Calculated properties

* breaking of the Si-Ge bond in a cluster model of SiGe, SiH2(OH)-Ge(GeH3)3, on reaction with OH⁻ in the aqueous phase, 3 further explicit waters, etchant at 1 mol/L, associative path: LC-ωPBE-D3(BJ)/SMD//B3LYP-D4 (remark: this method missed its lab check; ωB97M-V's barriers for Ge and SiGe are far above those from measured etch rates) ΔG‡(25 °C, largest rise from reactants or any earlier minimum) 56.1 kJ mol⁻¹, log10(k_Eyring/s⁻¹) per bond at 25 °C with 1 mol/L etchant 3.0
* SiO2/Si0.75Ge0.25(001) system with the in-plane lattice parameter fixed to that of Si, Si vacancy (charge 0; 4.8 Å into the Si0.75Ge0.25 from the interface; nearest its centre are Si at 2.0 Å, Si at 2.0 Å and Ge at 2.0 Å) in a stack: PBEsol on HSE06 geometries (remark: atoms' shifts narrowly missed their lab check; one small model of the interface; the alloy is an ordered stand-in) defect-induced Si 2p core-level binding energy shift (initial-state approximation, single atom at 3.9 Å from the defect centre, higher-valued of 2 groups there) -0.08 eV, initial-state Si 2p XPS shift produced by the defect at a single atomic site 4.1 Å from its center -0.04 eV
* monoclinic (P21/c) ZrO2 with Mg on 3.12% of the cation sites and compensating vacancies on 1.56% of the O sites, clamped to the polar phase's (001) plane at 0% biaxial strain, in its own lowest orientation, one quasi-random Zr31MgO63 cell: DFT-PBEsol (remark: not checked against measurements) mean static k value at fixed strain 20.1, static κ normal to the film at fixed strain, long axis out-of-plane, 2-fold axis in-plane 16.9, average high-frequency dielectric constant ε∞ 5.24, lowest principal static dielectric constant at constant strain 16.7, second-largest principal static permittivity at constant strain 21.6, largest principal static dielectric constant at fixed strain 22.1
* gaseous CH2FCF2, name: 1,1,2-trifluoroethyl radical: PBE0-D3(BJ)//ωB97X-D3(BJ) (remark: not checked against measurements) vertical ionization potential 9.90 eV, vertical electron affinity 0.16 eV, adiabatic electron affinity (optimised anion fragmented but still loosely held together) 2.01 eV, vertical electron detachment energy of the weakly bound anionic fragment complex 4.20 eV
* zinc blende GaN with Zn on 8.33% of the cation sites and Hf on 8.33% of the cation sites, stress-free, one quasi-random Ga40Zn4Hf4N48 cell: r2SCAN+rVV10 average Bader charge of Ga 1.65 e, average Bader charge of Hf 2.31 e, average Bader charge of Zn 1.10 e, average Bader charge of N -1.66 e
* uncovered W(110) vs. NH2/NH-terminated amorphous Si3N4 (4.3 and 4.3 per nm² respectively), initial uptake of tetrakis(dimethylamido)hafnium after the inhibitor iodoethane (100 Pa; a layer with a one-molecule gap in each cell wherever it stays), precursor at 10 Pa: transition-state theory on rev-vdW-DF2//r2SCAN+rVV10 (no better than guessing on published processes) (remark: this method missed its lab check on sticking probabilities; first steps on ideal surfaces, not a film's selectivity; one patch of a glass that a learned potential made; the slab has a lower form; this approach missed its lab check on selectivity; uptake on W(110) may be too high) log10 of the uptake rate ratio of W(110) to Si3N4 at 150 °C -6.1, log10 of the uptake rate ratio of W(110) to Si3N4 at 250 °C -4.9, log10 of the uptake rate ratio of W(110) to Si3N4 at 350 °C -4.2
* O-covered Pt(111) at a coverage of 30.0 O atoms/nm², starting from the clean surface, reaction O(g) → O(surface), 0.80 nm² cell: RPBE//r2SCAN+rVV10 (remark: r2SCAN+rVV10 missed its lab check; a rebuilt layer, which a real surface needn't reach; r2SCAN+rVV10's magnetism here may be an artefact) coverage-averaged reaction energy, 0 → this coverage -3.37 eV
* gas-phase reaction Ti(NMe2)3(OEt) → Ti(NMe2)3 + OEt: ωB97M(2)//PBE0-D3(BJ) (remark: not checked against measurements) bond strength as the dissociation enthalpy at T = 298 K 448.8 kJ mol⁻¹